Computed values

## rutile (TiO2), Al dopant on a Ti site complexed with a Ga dopant on a Ti site, charge -1, spin 1/2, about C1 symmetry, nucleus: Ti with 6 O at 1.82 to 2.19 Å, 2.19 Å from the atom with the most spin
DD-PBE0 on HSE06 geometries results
remark: this charge is never the stable one
⁴⁷Ti isotropic hyperfine coupling constant: 2.15 MHz
⁴⁷Ti anisotropic hyperfine coupling b (A∥ = a + 2b): -0.15 MHz
e²qQ/h of ⁴⁷Ti: -14.0 MHz
atomic spin population (Voronoi partitioning): -0.018 electrons

## antiferrodistortive SrTiO3, Cr dopant on a Ti site, charge +1, spin 1/2, about C1 symmetry, nucleus: Ti with 6 O at 1.83 to 2.09 Å, 3.94 Å from the atom with the most spin
r2SCAN on HSE06 geometries results
remark: hardly checked against measurements for such a metal; some of the distortion may be the host's own; in a test radical the isotropic part was over 25% off the all-electron value
⁴⁷Ti isotropic hyperfine coupling constant: 0.51 MHz
⁴⁷Ti anisotropic hyperfine coupling b (A∥ = a + 2b): -0.07 MHz